Simulation summary

r²SCAN+U gives In2 Mn3 O8 (space group P-1, No. 2) a shortest Mn–O distance of 1.87 Å and a shortest In–O distance of 2.09 Å.
r2SCAN gives Be3 O4 Zn1 (space group I-42m, No. 121) (remark: signs depend on the cell's orientation) a NLO coefficient d14 of 0.14 pm/V.
r2SCAN predicts that Ga2 Ir1 Ni9 (space group P4/mmm, No. 123) has a V_zz(Ir) of -2.00 ×10²¹ V/m², an EFG asymmetry parameter η at the Ir site of 0.00, an unsigned quadrupole coupling constant (QCC) of Ir of 39.5 MHz and a frequency of the uppermost Ir NQR line of 19.7 MHz.
HSE06 predicts that the Se(i) defect in Ag1 Sc1 Se2 (space group P-3m1, No. 164) has a transition level ε(0/-2) measured from the VBM of 1.24 eV and a transition level ε(0/-2) measured down from the CBM of 0.28 eV.
As measured, CuAlS2 (chalcopyrite, I-42d) has a band gap of 3.5 eV (direct). GW (G0W0@r²SCAN) predicts that CuAlS2 (space group P-4m2) has a calculated energy gap of 2.98 eV.
r2SCAN gives Au1 Ga4 Ni1 Y2 (space group Amm2, No. 38) an unsigned quadrupole coupling constant (QCC) of Au of 152 MHz and a frequency of the uppermost Au NQR line of 76.0 MHz.
r2SCAN predicts that Sc3MnCo2 (space group P4/mmm) has an average Sc Bader charge of 1.40 e, an average Mn Bader charge of -1.03 e and an average Co Bader charge of -1.59 e.
HSE06 with spin–orbit coupling gives mobile electrons in Bi4 Sn1 Te7 (space group P-3m1, No. 164) a Seebeck coefficient at 600 K and a carrier concentration of 1e+18 cm⁻³ of 11 uV/K and a Seebeck coefficient at 600 K and a carrier concentration of 1e+19 cm⁻³ of -28 uV/K.
r2SCAN predicts that Ni2VSe4 (space group P-42m) has a T_N of 238 K.
DD-RSH-CAM predicts that vanadium incorporated on the Y sublattice in Ba1 F2 O7 Si2 Y2 (space group P-1, No. 2) has a transition level ε(+2/+1) measured from the VBM of 0.74 eV.
r2SCAN gives B6 O13 Zn4 (space group I-43m, No. 217) (at 300 kelvin) a cubic anharmonic force as a percentage of the harmonic force at classical thermal displacements of 11, a percentage contribution of four-phonon processes to the scattering of heat-carrying phonons of 5 and a 100 × κ_C/(κ_P + κ_C) of 2.
r²SCAN with spin–orbit coupling predicts that Ca2 Ga2 S3 Se2 (space group P-3m1, No. 164) has a σ_aa/τ at zero doping and T = 600 K of 2.5e-05 ×10¹⁸ per Ω m s and a σ_c/τ (undoped, 600 K) of 3.7e-06 ×10¹⁸ per Ω m s.